Calculated properties

crystal, space group, system, theory, slab thickness between the outermost non-H nuclei [Å], shortest distance between non-H atoms [Å]
SnGe₂C₃, No. 44, "(010) surface plane, 10.0-Å-thick slab passivated with hydrogen", GGA-PBEsol, 8.461, 1.957
diamond (C), -, "(110) surface plane, 11.4-Å-thick slab passivated with hydrogen", GGA-PBE, 10.05, 1.525
diamond cubic Si, No. 227, "(001) surface plane, 17.8-Å-thick slab passivated with hydrogen", GGA-PBE, 16.36, 2.356
wurtzite SnC, P63mc, "(11-20) surface, 7.1 Å film, hydrogen-capped", GGA-PBEsol, 5.322, 2.158
SnGe, No. 156, "(11-20) surface plane, 4.3-Å-thick slab passivated with hydrogen", GGA-PBEsol, 2.380, 2.434
SnSi2Ge3, P3m1, "(11-20) surface, 8.1 Å film, hydrogen-capped", GGA-PBEsol, 6.452, 2.391
SiSn, No. 51, "(001) surface plane, 12.2-Å-thick slab passivated with hydrogen", r²SCAN, 10.27, 2.443
Ge2Si3, C2/m, "(100) surface, 17.1 Å film, hydrogen-capped", GGA-PBE, 15.96, 2.352
Ge5Si, Imm2, "(010) surface, 6.0 Å film, hydrogen-capped", GGA-PBE, 3.935, 2.414
SnGeSi, No. 8, "(010) surface plane, 6.2-Å-thick slab passivated with hydrogen", GGA-PBEsol, 4.184, 2.341
Si₅C, No. 119, "(100) surface plane, 7.1-Å-thick slab passivated with hydrogen", GGA-PBEsol, 5.608, 1.900
GeSi3, R3m, "(11-20) surface, 15.5 Å film, hydrogen-capped", r²SCAN, 13.63, 2.343
SiGe, No. 51, "(001) surface plane, 5.5-Å-thick slab passivated with hydrogen", LDA, 4.005, 2.351
SnSiGe2, P3m1, "(11-20) surface, 6.1 Å film, hydrogen-capped", LDA, 4.169, 2.389
4H-SiC, No. 186, "(10-10) surface plane, 10.7-Å-thick slab passivated with hydrogen", GGA-PBEsol, 9.768, 1.878
SnSi₃, No. 160, "(11-20) surface plane, 4.0-Å-thick slab passivated with hydrogen", GGA-PBEsol, 2.114, 2.342
SnSi2, Imm2, "(010) surface, 6.2 Å film, hydrogen-capped", GGA-PBE, 4.040, 2.360
gray tin (Sn), -, "(111) surface plane, 3.8-Å-thick slab passivated with hydrogen", r²SCAN, 0.835, 2.807
Si₂GeSn, No. 156, "(11-20) surface plane, 4.1-Å-thick slab passivated with hydrogen", GGA-PBEsol, 2.129, 2.378
Sn2GeSi, R3m, "(11-20) surface, 6.4 Å film, hydrogen-capped", GGA-PBEsol, 4.245, 2.390
GeSi₇, No. 35, "(010) surface plane, 19.0-Å-thick slab passivated with hydrogen", GGA-PBE, 17.62, 2.358
hexagonal-diamond Ge, No. 194, "(11-20) surface plane, 4.0-Å-thick slab passivated with hydrogen", GGA-PBEsol, 1.927, 2.426
Ge₃Si, No. 156, "(11-20) surface plane, 8.0-Å-thick slab passivated with hydrogen", GGA-PBE, 6.005, 2.414
Ge7Si, C2/m, "(001) surface, 8.0 Å film, hydrogen-capped", GGA-PBEsol, 5.908, 2.388
GeSi₂, No. 12, "(001) surface plane, 13.5-Å-thick slab passivated with hydrogen", GGA-PBE, 12.56, 2.361